First-principles data

- diamond cubic silicon, Sc_Si, q = -1, defect density 1×10²⁰ cm⁻³, without phonon-carrier scattering: r2SCAN + T-matrix and Boltzmann transport (remark: this method missed its lab check on dopants that give free carriers; its structure depends on the supercell's size) κL at 200 K 90.7 W/m-K, κL at 400 K 52.2 W/m-K, κL at 600 K 37.8 W/m-K
- the product complex of the gas-phase ligand exchange ZrCl4 + Si2H6 → ZrHCl3 + SiH3SiH2Cl, singlet: r2SCAN-D4//ωB97X-D3(BJ) (remark: not checked against measurements) H_rel (298 K, separated reactants as zero) 95.0 kJ/mol